Simulation summary

Q: What does DFT (r2SCAN) give for an ordered alloy with nitrogen at a site fraction x = 1/8 on the phosphorus sublattice of indium phosphide (InP) in F4̄3m, no. 216 (In₈P₇N (F4̄3m), uncharged cell, stretched in the [111] direction with all other strains free to relax) (remark: not checked against measurements; the functionals may not fail in the same way; earlier instabilities weren't tested)?
A: The change in ideal tensile strength relative to the pure host is -20.6 %.